DFT results

crystal, system, functional, remark, result
amorphous InGaZnO4 of low density (5.53 g/cm³), "O atom (bonded to 1 In, 1 Ga and 2 Zn at 1.83 to 2.61 Å), defect-free, quenched sample 7", HSE06 on r2SCAN geometries, such values missed their lab check; a learned potential made the glass, ¹⁷O C_Q 2.94 MHz
adsorbed CH3CH2CH on silicon-terminated MoSi2(10-11) (hexagonal polymorph), -, r2SCAN+rVV10//rev-vdW-DF2, the same calculation in rev-vdW-DF2 missed its lab check, formation energy ΔEf with respect to gaseous CH4 and H2 1.66 eV